DFT results

In2Ga2AsSb3 (Pm), P substituting for Sb (site 3 of 3), 1 in 12 by DFT (PBEsol) -> calculated gap between the highest occupied and lowest unoccupied levels 0.000 eV
hexagonal MnPdNi$_{6}$ (P$\bar{6}$m2) by OFR2 -> mean density of states in a window of roughly ±0.4 eV centred on E$_{F}$ 1.179 states/eV per atom, degree of spin polarisation around E$_{F}$ -53.88 %, maximum atom-resolved spin moment 3.550 μ_B
(0001) rhombohedral Au$_{2}$CuZn$_{4}$ surface (R$\bar{3}$m), 13.6 Å film by r²SCAN+SOC -> electron work function 4.15 eV
Pt5Pd7 (Cm), neutral Pt vacancy (site 1 of 5), 36-atom cell by r2SCAN meta-GGA -> mean density of states in a window of roughly ±0.4 eV centred on E$_{F}$ 1.508 states/eV per atom
orthorhombic Hf$_{2}$SnSiO$_{8}$ (Imm2) by DFT (PBEsol) -> mean atomic volume 11.2 A^3/atom
orthorhombic SiSSe (Cmmm), As substitutional on Se, 1 in 16 by HSE12s (remark: doubtful) -> calculated widest DOS gap near the Fermi level E$_{F}$ 1.839 eV
tetragonal AgCuAl$_{3}$ (I4mm), neutral missing Cu atom, 45-atom cell, from the pure elements by DFT (PBEsol) -> E$_{form}$ 0.74 eV
tetragonal YMn₂B₂ (I4/mmm), neutral Mn-on-Y antisite defect, supercell size: 25 atoms, reference: pure elements by MACE-MPA-0 (machine-learned potential) -> E$_{form}$ 2.68 eV
(10$\bar{1}$0) rhombohedral Bi$_{2}$AsTe surface (R$\bar{3}$m), 3.9 Å film by r2SCAN meta-GGA -> surface energy σ 0.36 J m-2
(11$\bar{2}$0) rhombohedral SrIr$_{2}$CuGa$_{4}$ surface (R$\bar{3}$m), 10.6 Å film by r²SCAN+SOC (remark: doubtful: it includes the strain energy of another functional's geometry) -> surface energy σ 1.07 J m-2
Zr5Mo (P4/mmm), Ta substituting for Zr (next to 4 Mo and 9 Zr), 1 in 20 by SG4 (remark: doubtful: it includes the strain energy of another functional's geometry) -> substitution energy -0.09 eV
monoclinic Cd$_{4}$S$_{3}$Te (Cm) by TM -> median optical excitation energy 4.774 eV
FeMnCo2Ni8 (P-31m) by r²SCAN+rVV10 -> net spin moment 1.30 μ_B/atom
(110) monoclinic TaAu$_{5}$ surface (C2/m), 11.1 Å film by EAM (force field) -> surface energy σ 1.19 J m-2
orthorhombic Sr$_{3}$GeSe$_{4}$ (Pmn2$_{1}$), neutral missing Ge atom, 32-atom cell, from the pure elements by HSE06 hybrid DFT (remark: doubtful: the cell, or its vacuum, may be too small for this result) -> E$_{form}$ 1.19 eV
SrSnP2O8 (C2/m), Ti substituting for P, 1 in 6 by DFT (PBEsol) -> total spin magnetic moment of the cell 1 μ_B, maximum atom-resolved spin moment 0.407 μ_B